First-principles data

DFT-r2SCAN predicts that VPd3Pt2 in Cmmm has an interband contribution to ε2 at 3 eV of 16 and an interband contribution to ε2 at 5 eV of 5.2.
DFT-r2SCAN gives CaMgPt2Ga2 in P-3m1 an interband contribution to ε2 at 0.5 eV of 18, an interband contribution to ε2 at 0.75 eV of 21, an interband contribution to ε2 at 1 eV of 22, an interband contribution to ε2 at 1.25 eV of 11, an interband contribution to ε2 at 1.5 eV of 12 and an interband contribution to ε2 at 2 eV of 12.
DFT-r2SCAN gives NbWB2 in Pmc21 an interband contribution to ε2 at 3 eV of 15 and an interband contribution to ε2 at 5 eV of 13.
DFT-r2SCAN gives BaAu4Ga2Al in R-3m an interband contribution to ε2 at 3 eV of 12 and an interband contribution to ε2 at 5 eV of 3.4.